Formula	Space group	System	Method	Remark	Result
wurtzite GaN	P63mc	Ca on Ga's site next to Sn on Ga's site, charge 0, atom: Sn with 4 N at 2.00 to 2.06 Å, part of the defect	r2SCAN ΔSCF	such values missed their lab check, which had only other elements	Sn 3d core-level binding energy shift relative to substitutional Sn on the Ga site in charge state +1 -0.49 eV; Sn 3d BE shift due to initial-state effects, relative to the Sn-on-Ga defect at q = +1 -0.49 eV; final-state contribution to the Sn 3d core-level shift relative to Sn on the Ga site in charge state +1 0.00 eV
Ge	-	(Sn_Ge–P_Ge) defect complex, at the measured lattice, charge +1, atom: Sn with 1 P at 2.56 Å and 3 Ge at 2.59 to 2.60 Å, part of the defect	r2SCAN ΔSCF	such values missed their lab check, which had only other elements; one k-point can split like atoms by about 0.3 eV	Sn 3d core-level binding energy shift relative to substitutional Sn on the Ge site in charge state 0 0.58 eV; Sn 3d BE shift due to initial-state effects, relative to the Sn-on-Ge defect at q = 0 0.55 eV; final-state contribution to the Sn 3d core-level shift relative to Sn on the Ge site in charge state 0 0.03 eV
monoclinic HfO2	P21/c	(Ta_Hf–Sn_Hf) defect complex, charge +1, atom: Sn with 7 O at 2.02 to 2.51 Å, part of the defect	PBEsol ΔSCF on r2SCAN geometries	such values missed their lab check, which had only other elements	Sn 3d core-level binding energy shift relative to substitutional Sn on the Hf site in charge state 0 0.19 eV
alpha-quartz O2Si	P3221	(Na_i–Sn_Si) defect complex, charge +1, atom: Sn with 4 O at 1.91 to 1.94 Å, part of the defect	HSE06 ΔSCF on r2SCAN geometries	such values missed their lab check, which had only other elements	Sn 3d core-level binding energy shift relative to substitutional Sn on the Si site in charge state 0 0.95 eV
InP	-	(v_P–Sn_In) defect complex, charge +2, atom: Sn with 3 P at 2.60 to 2.61 Å, part of the defect	PBEsol ΔSCF on r2SCAN geometries	such values missed their lab check, which had only other elements; one k-point can split like atoms by about 0.3 eV	Sn 3d core-level binding energy shift relative to substitutional Sn on the In site in charge state +1 -0.43 eV
monoclinic Ga2O3	-	(Sn_Ga–C_O) defect complex, charge +1, on the O site with 3 Ga at 1.84 to 1.94 Å and the Ga site with 6 O at 1.94 to 2.07 Å, atom: Sn with 5 O at 2.05 to 2.20 Å and 1 C at 2.09 Å, part of the defect	r2SCAN ΔSCF	such values missed their lab check, which had only other elements	Sn 3d core-level binding energy shift relative to substitutional Sn on the Ga site in charge state +1 -0.53 eV; Sn 3d BE shift due to initial-state effects, relative to the Sn-on-Ga defect at q = +1 -0.34 eV; final-state contribution to the Sn 3d core-level shift relative to Sn on the Ga site in charge state +1 -0.19 eV